First-principles data

| Compound | Space group | Method | Remark | Result |
|---|---|---|---|---|
| UFeB4 | Pbam | r2SCAN meta-GGA | - | K0 226 GPa |
| LaFeNi2 | R-3m | r2SCAN meta-GGA | - | R at λ = 450 nm 54 %; R at λ = 550 nm 58 %; R at λ = 633 nm 54 %; R at λ = 650 nm 55 % |
| Ce4FeO10 | #13 | r2SCAN+U | - | spacing between the uppermost valence band and the next one of like spin 0.00 eV |
| O11PbTa2V2 | #166 | r2SCAN meta-GGA | - | vanadium 3d occupation number per atom 2.9; VBM-referenced center of mass of the occupied V 3d partial DOS -3.02 eV; oxygen 2p occupation number per atom 4.8; VBM-referenced center of mass of the occupied O 2p partial DOS -2.21 eV |
| ordered Ta0.75Nb0.25Zn2 | #156 | r2SCAN meta-GGA | - | interband contribution to ε2 at 0.5 eV 79; interband contribution to ε2 at 0.75 eV 44; interband contribution to ε2 at 1 eV 40; interband contribution to ε2 at 1.25 eV 40; interband contribution to ε2 at 1.5 eV 34; interband contribution to ε2 at 2 eV 19 |
| AmTe2Tl | #166 | r2SCAN+rVV10 | - | plasma frequency ωp 1.79 eV; rms band velocity at the Fermi level 2.60 ×10⁵ m/s; figure of merit ρ0λ 42.0 ×10⁻¹⁶ Ω m²; minimum plasma energy ħω_p 0.23 eV; plasma frequency along the direction where it is highest 2.18 eV; electrical resistivity times electron mean free path (ρ·λ) for transport along the best axis 28.2 ×10⁻¹⁶ Ω m² |
| Ca4Cu3Rh | #25 | r2SCAN meta-GGA | metallic, and in good metals electrons carry most of the heat | B/G 2.03; longitudinal elastic wave velocity (vl) 4.20 km s⁻¹; transverse sound velocity 2.29 km s⁻¹; average sound speed v_avg 2.56 km s⁻¹; Debye temperature 267 K; minimum lattice contribution to the thermal conductivity 0.60 W m-1 K-1 |
| MoRh5Zn4 | #123 | r2SCAN meta-GGA | - | CIELAB lightness 80; CIELAB a* (+ red, − green) 0.00; color parameter b* 2; CIELAB chroma 2 |